DFT results

| Formula | Space group | Theory | Formation energy [eV per atom] |
|---|---|---|---|
| monoclinic AgAlP<sub>2</sub>O<sub>7</sub> | P2<sub>1</sub>/c | r2SCAN meta-GGA | -2.4 |
| hexagonal Ba<sub>5</sub>Re<sub>3</sub>O<sub>15</sub>Cl | P6<sub>3</sub>cm | r2SCAN meta-GGA | -2.6 |
| rhombohedral SrAg<sub>3</sub>Ga<sub>3</sub> | R-3m | r2SCAN meta-GGA | -0.2 |
| monoclinic C<sub>17</sub>H<sub>12</sub>O<sub>3</sub>S | P2<sub>1</sub> | r2SCAN+rVV10 | -0.1 |
| monoclinic K<sub>2</sub>CdUS<sub>4</sub> | P2/m | r2SCAN+rVV10 | -1.5 |
| rhombohedral Sc<sub>4</sub>CuZn<sub>2</sub>Al | R-3m | r2SCAN meta-GGA | -0.4 |
| HfRhPtZn | I-4m2 | r2SCAN meta-GGA | -0.9 |
| monoclinic Na<sub>5</sub>TaO<sub>5</sub> | C2/c | r2SCAN meta-GGA | -2.2 |
| rhombohedral Rb<sub>5</sub>GaAs<sub>2</sub> | R-3m | r2SCAN+rVV10 | -0.4 |
| Sr2Mg2Zn | C2/c | r2SCAN meta-GGA | -0.1 |
| hexagonal LuNi<sub>2</sub>Be<sub>3</sub> | P6/mmm | r2SCAN meta-GGA | -0.4 |
| Ti2N2S | P63/mmc | r2SCAN meta-GGA | -1.6 |
| Ba2Cu3In | Fmmm | r2SCAN meta-GGA | -0.1 |
| tetragonal SrRh<sub>2</sub>B<sub>2</sub>N | I4/mmm | r2SCAN meta-GGA | -0.9 |
| Y4InTe3 | Cmmm | r2SCAN+rVV10 | -1.3 |
| HoPt2Si2 | P4/nmm | r2SCAN meta-GGA | -1.2 |